the Si3Ge2Sn (100) surface (space group I-4m2, no. 119) (H-terminated 6.0 Å slab) was studied in HSE06, where its ionization potential (IP) equals 4.76 eV. Within HISS, the (010) surface of InAl2P3 (space group Cc) (5.9 Å film) is found to have an ionization potential (IP) of 6.13 eV. A two-dimensional crystal of SnGeSe4 (space group C2/c, no. 15) (1 layer thick) was studied in r²SCAN+D3(BJ), where its ionization potential (IP) equals 6.11 eV. Within r2SCAN, the Hg4MgSeTe4 (010) surface (space group Imm2, no. 44) (4.6 Å thick layer) is found to have an ionization potential (IP) of 5.32 eV. the B3N2P (100) surface (space group I-4m2, no. 119) (6.9 Å thick layer) was studied in TASK, where its ionization potential (IP) equals 4.32 eV. Within HISS, a two-dimensional crystal of ZrSHBr (remark: doubtful) is found to have an ionization potential (IP) of 7.77 eV. Within HSE06, the HgCd3Te4 (11-20) surface (space group P3m1, no. 156) (4.6 Å thick layer) is found to have an ionization potential (IP) of 5.93 eV. The (11-20) surface of YSeF (space group P63/mmc) (9.9 Å film) was studied in HISS, where its ionization potential (IP) equals 7.44 eV. Within r²SCAN+D3(BJ), the scandium aluminate perovskite (100) surface (space group Pnma, no. 62) (10.4 Å thick layer) is found to have an ionization potential (IP) of 6.76 eV. Within PBEsol+D3, the InBP2 (11-20) surface (space group P3m1, no. 156) (3.6 Å thick layer) is found to have an ionization potential (IP) of 5.11 eV. Within r2SCAN, the (100) surface of CsRbBi2S4 (space group C2) (19.6 Å film) is found to have an ionization potential (IP) of 4.94 eV. Within PBEsol, the GeSi2 (101) surface (space group I41/amd, no. 141) (H-terminated 15.2 Å slab) is found to have an ionization potential (IP) of 4.49 eV. Within TASK, the SnIn2Se (110) surface (space group I-42d, no. 122) (9.0 Å thick layer) is found to have an ionization potential (IP) of 4.64 eV. Within r2SCAN, the silver selenide (100) surface (space group Pnma, no. 62) (10.5 Å thick layer) (remark: doubtful: the cells may differ in a second way, such as a distortion that only some of them made, so their differences needn't come from the stated change) is found to have an ionization potential (IP) of 5.62 eV. the Ga4InP2As3 (100) surface (space group I-4m2, no. 119) (6.0 Å thick layer) was studied in r2SCAN, where its ionization potential (IP) equals 5.24 eV. the ScYCSe (11-20) surface (space group R3m, no. 160) (7.1 Å thick layer) was studied in r²SCAN+rVV10, where its ionization potential (IP) equals 3.89 eV. Within r2SCAN, the Rb4SeTe (11-20) surface (space group R-3m, no. 166) (5.8 Å thick layer) is found to have an ionization potential (IP) of 3.36 eV. Within HSE12s, the (001) surface of Rb2SrSnTe4 (space group I-42m) (11.9 Å film) is found to have an ionization potential (IP) of 5.49 eV. Within r2SCAN, the Sn2SrTe3 (010) surface (space group Immm, no. 71) (9.6 Å thick layer) is found to have an ionization potential (IP) of 4.28 eV. The (110) surface of MgHgSe2 (space group I-42d) (10.6 Å film) was studied in HSE06, where its ionization potential (IP) equals 6.33 eV. Within N12-SX, the Hg3STe2 (100) surface (space group I-4m2, no. 119) (4.5 Å thick layer) is found to have an ionization potential (IP) of 5.22 eV. The (11-20) surface of PdNiF6 (space group R-3) (9.8 Å film) was studied in HISS, where its ionization potential (IP) equals 10.99 eV. Within HISS, a vanadium substitutional on Zr in a sheet of zirconium disulfide (V doping level: 11.1%) (remark: doubtful) is found to have an ionization potential (IP) of 7.33 eV. A two-dimensional crystal of boron monoselenide (space group Fmm2, no. 42) (4 monolayers) was studied in LDA, where its ionization potential (IP) equals 5.44 eV.